Calculated properties

[DD-RSH-CAM] anatase TiO2 [I41/amd, tetragonal], substitutional Zn on the Ti site (remark: this charge state isn't settled): nearest-neighbour Zn–O distance, charge state +4 = 1.87 Å, off-center displacement of Zn (charge state +4) = 0.40 Å, nearest-neighbour Zn–O distance, charge state +3 = 1.83 Å, off-center displacement of Zn (charge state +3) = 0.62 Å, nearest-neighbour Zn–O distance, charge state +1 = 1.87 Å, off-center displacement of Zn (charge state +1) = 0.57 Å